Calculated properties

According to r2SCAN, RbFr3Te2O8 in P-3m1, #164 has a density-of-states mass of conduction electrons of 0.50 m_e, an effective density of states for electrons at room temperature of 8.9e+18 cm⁻³, an energy separation between the two lowest conduction bands of 0.94 eV, a hole effective mass m_p* of 9.0 m_e, a hole density-of-states effective mass of 11 m_e and an effective density of states in the valence band at room temperature of 8.8e+20 cm⁻³.

At the r2SCAN+rVV10 level, EuSrBr2F2 in P4mm, #99 shows a density-of-states mass of conduction electrons of 0.37 m_e, an effective density of states for electrons at room temperature of 5.8e+18 cm⁻³, an energy separation to the next conduction band of the same spin of 0.43 eV, a separation between E_c↑ and E_c↓ of 0.18 eV, a hole density-of-states effective mass of 32 m_e and an effective density of states in the valence band at room temperature of 4.6e+21 cm⁻³.

At the r2SCAN level, PdTl3Na3O8 in R-3m, #166 shows a density-of-states mass of conduction electrons of 0.42 m_e, an effective density of states for electrons at room temperature of 6.9e+18 cm⁻³, an energy separation between the two lowest conduction bands of 1.29 eV, a hole effective mass m_p* of 2.1 m_e, a hole density-of-states effective mass of 5.8 m_e and an effective density of states in the valence band at room temperature of 3.5e+20 cm⁻³.

According to r2SCAN+rVV10, AcTeF in P6_3/mmc, #194 has a density-of-states mass of conduction electrons of 0.32 m_e, an effective density of states for electrons at room temperature of 4.5e+18 cm⁻³, an energy separation between the two lowest conduction bands of 1.79 eV, a hole effective mass m_p* of 1.1 m_e, a hole density-of-states effective mass of 1.7 m_e and an effective density of states in the valence band at room temperature of 5.4e+19 cm⁻³.

According to r2SCAN+U, Zr2Fe2Ca3SiO12 in I4_1/acd, #142 has a density-of-states mass of conduction electrons of 16 m_e, an effective density of states for electrons at room temperature of 1.6e+21 cm⁻³, an energy separation to the next conduction band of the same spin of 0.00 eV, a hole effective mass m_p* of 17 m_e, a hole density-of-states effective mass of 13 m_e and an effective density of states in the valence band at room temperature of 1.2e+21 cm⁻³.

At the r2SCAN level, RbLiDy2O4 in Cmcm shows a density-of-states mass of conduction electrons of 0.82 m_e, an effective density of states for electrons at room temperature of 1.9e+19 cm⁻³, an energy separation between the two lowest conduction bands of 0.18 eV, a hole effective mass m_p* of 4.8 m_e, a hole density-of-states effective mass of 7.8 m_e and an effective density of states in the valence band at room temperature of 5.5e+20 cm⁻³.

At the r2SCAN+U+rVV10 level, Mn3Rb2CsCl9 in R-3m, #166 shows a density-of-states mass of conduction electrons of 4.3 m_e, an effective density of states for electrons at room temperature of 2.3e+20 cm⁻³, an energy separation to the next conduction band of the same spin of 0.03 eV, a hole effective mass m_p* of 7.4 m_e, a hole density-of-states effective mass of 12 m_e and an effective density of states in the valence band at room temperature of 1e+21 cm⁻³.

At the r2SCAN+rVV10 level, C22H44N2O4 in P-1 shows a density-of-states mass of conduction electrons of 3.0 m_e, an effective density of states for electrons at room temperature of 1.3e+20 cm⁻³, an energy separation between the two lowest conduction bands of 0.23 eV, a hole effective mass m_p* of 4.6 m_e, a hole density-of-states effective mass of 6.0 m_e and an effective density of states in the valence band at room temperature of 3.7e+20 cm⁻³.